[r2SCAN ΔSCF on r2SCAN+rVV10 geometries] hydroxyl-terminated α-Al₂O₃(0001) at a bridging OH coverage of 15.3 nm⁻², O atom (in C2H7OSi; bonded to H and Si; accepting an H bond from O, donating an H bond to O) of the adsorbed product of the step O-SiMe2(NMe2)* + H2O → O-SiMe2(OH)* + HNMe2 (earlier: SiMe2(NMe2)2 binds at O-H and loses NMe2 as HNMe2), coverage = 0.73/nm2 (remark: not checked against measurements; the product may have lower forms): oxygen 1s core-electron binding energy shift (ΔCEBE) from O bonded to 2 H in gaseous H₂O = -3.79 eV, initial-state term of ΔEB(O 1s) relative to O attached to 2 H in H₂O gas = -1.29 eV, final-state term of ΔBE(O 1s) vs. gas-phase H₂O (reference O bonded to 2 H) = -2.50 eV
[ωB97M-V//ωB97X-D3(BJ)] the gas-phase dissociative ionization e⁻ + Ru(CO)4(thf) → Ru(CO)4 + THF⁺ + 2 e⁻, thf: tetrahydrofuran (remark: not checked against measurements): 0 K thermochemical threshold energy = 9.88 eV
[DFT-HSE06] monoclinic ordered Hf₀.₅Zr₀.₅O₂ [Pc, monoclinic], Cu dopant on a Hf site, polar orthorhombic phase, Hf and Zr in alternate (001) planes, charge +1, spin 2, about C1 symmetry, nucleus: Hf with 7 O at 2.09 to 2.21 Å, 3.82 Å from the atom with the most spin (remark: hardly checked against measurements for such a metal; this charge is never the stable one; a lower, rearranged state exists; the isotropic part lacks core polarization): Hf-177 isotropic HFCC = -5.16 MHz, ¹⁷⁷Hf anisotropic hyperfine parameter b (A∥ = a + 2b) = 0.11 MHz
[DFT-r2SCAN] amorphous Ga-Zn-O with Ga:Zn = 1:5, O vacancy holding one H (charge 0; as H on metal; the missing O was bonded to 1 Ga and 2 Zn; nearest metals Ga at 1.6 Å, Zn at 2.1 Å, Zn at 2.9 Å, Zn at 3.1 Å and Zn at 3.5 Å) (remark: not checked against measurements; a learned potential made the glass; this form is never the stable one in HSE06): rms EPR linewidth ΔB_rms (whole pattern, In, Ga and H hyperfine structure) = 1.0 mT, RMS field spread σB of the whole In, Ga and H EPR hyperfine pattern about its center of gravity (largest single-nucleus contribution excluded) = 0.7 mT, spin participation number divided by the number of atoms in the cell (N ≈ 150) = 0.052
[DFT (LDA)] rutile-structured TiO₂, (110) film strained 50% of the way to the lattice of RuO2, space group Cmm2, the ideal rutile cell's axes a ≤ b (remark: not checked against measurements): unit-cell dimension a = 4.502 Å, length of lattice vector b = 4.502 Å, c = 2.998 Å, volume per f.u. = 30.38 Å^3, maximum deviation of the cell angles from 90° = 0.3 deg
[RPBE//rev-vdW-DF2] Rh2Si [Pnma], (011) surface, outer planes as cut: Si2/Si2/Rh2/Rh2 at depths of 0.0/1.0/1.1/2.1 Å, axes: 5.5 × 3.9 × 7.4 Å (remark: not checked against measurements): E_surf (at mid-range chemical potentials) = 2.04 J/m2
[transition-state theory on optB88-vdW//r2SCAN+rVV10] amorphous SiO₂ film surface with an areal OH density of 4.1/nm², reaction [C2H3O2]* + Ru(cymene)(chd) → [C2H3O2]Ru(cymene)* + chd (Ru(cymene)(chd) = (1,3-cyclohexadiene)(p-cymene)ruthenium) at a full inhibitor layer of acetic acid (bound by AcOH + OH* → C2H3O2* + H2O; 3.4 per nm²), less one molecule per cell,, 1.45 nm² surface unit cell, gas-phase pressure of 10 Pa (remark: not checked against measurements; from a constrained structure, not a true saddle; one patch of a glass that a learned potential made; the slab has a lower form; the true top may be higher; with estimated vibrations): log10 of the net rate per site in s⁻¹ at 150 °C, for this reaction in the absence of competing ones = -24.1, log10 of the net rate per site in s⁻¹ at 250 °C, for this reaction in the absence of competing ones = -20.0, log10 of the net rate per site in s⁻¹ at 350 °C, for this reaction in the absence of competing ones = -17.2
[PBE0-D3(BJ)//ωB97X-D3(BJ)] electron-induced loss of a singly charged oxygen cation from gas-phase HfOI leaving neutral HfI and 2 free electrons (remark: not checked against measurements): 0 K thermochemical threshold energy = 21.51 eV